Formula	Space group	Theory	Volume per atom [Å3/atom]
cesium gold sulfide (CsAuS<sub>2</sub>)	P4/mbm, #127	r2SCAN+rVV10	28.4
LaNi2Rh3	P6/mmm	DFT-r2SCAN	16.0
lithium silver chloride (Li<sub>3</sub>Ag<sub>2</sub>Cl<sub>6</sub>)	C2/m, #12	DFT-r2SCAN	20.1
intermetallic Sr<sub>4</sub>PtAu	P4/mmm, #123	DFT-r2SCAN	35.0
Cl<sub>4</sub>FNp<sub>2</sub>O<sub>2</sub>	C2/m, #12	r2SCAN+U	23.5
barium iron oxide (Ba<sub>4</sub>Fe<sub>4</sub>O<sub>11</sub>)	P1, #1	r2SCAN+U	13.9
silver copper tin selenide (AgCuSnSe<sub>4</sub>)	Imma, #74	DFT-r2SCAN	23.4
HgS<sub>3</sub>SbTl	P2<sub>1</sub>/m, #11	r2SCAN+rVV10	26.0